At the r2SCAN + harmonic transition-state theory level, boron diffusing interstitially in SiTi (#62) (fastest direction: [010], at 1 bar B<sub>2</sub>H<sub>6</sub> and 1 bar H<sub>2</sub>, dilute limit, compound formation neglected) (remark: not checked against measurements) shows a base-10 logarithm of the permeability in atoms per meter per second at 100 °C of -14.4 and a base-10 logarithm of the permeability in atoms per meter per second at 400 °C of 4.1.